{"compound": "Co₄Ge₂Ni₃", "space_group": "P3̄m1, trigonal", "method": "DFT (PBEsol)", "lowest optical-branch frequency at the BZ center (negative for an imaginary mode) [cm^-1]": 80.50}
{"compound": "CuInSTe", "space_group": "I2₁2₁2₁, orthorhombic", "method": "DFT (PBEsol)", "lowest optical-branch frequency at the BZ center (negative for an imaginary mode) [cm^-1]": 56.23}
{"compound": "ordered Mg₀.₅Hg₀.₅S", "space_group": "P3m1, trigonal", "system": "uniaxial strain ∥ [11̄00]: +0.75%", "method": "r2SCAN meta-GGA", "lowest optical-branch frequency at the BZ center (negative for an imaginary mode) [cm^-1]": 21.43}
{"compound": "Rb2CaMgSb2", "space_group": "P-4m2", "method": "SOGGA", "lowest optical-branch frequency at the BZ center (negative for an imaginary mode) [cm^-1]": 58.47}